DFT results

Q: What does CHGNet 0.3.0 (machine-learned potential) give for WNbVMoO10 (Pmm2)?
A: The V/N is 14.4 Å³/atom.

Q: What does MACE-MPA-0 (machine-learned potential) give for HgZnSSe (R3m)?
A: The V/N is 25.3 Å³/atom.

Q: What does PBEsol give for CoCu (P2/m)?
A: The V/N is 10.9 Å³/atom.

Q: What does PBE give for TiNbO4 (Cmmm)?
A: The V/N is 11.3 Å³/atom.

Q: What does PBEsol give for Na3PS2Se2 (P21)?
A: The V/N is 22.3 Å³/atom.

Task: estimate the PET-MAD-S 1.6 (machine-learned potential) result for Rb2MgZnF6 (P4/mmm).
Answer: V/N 13.6 Å³/atom

Q: What does r2SCAN+rVV10 give for In3AlO6 (R3)?
A: The V/N is 11.4 Å³/atom.

Task: estimate the r2SCAN result for CsRbCd2Br6 (Fm-3m).
Answer: V/N 33.8 Å³/atom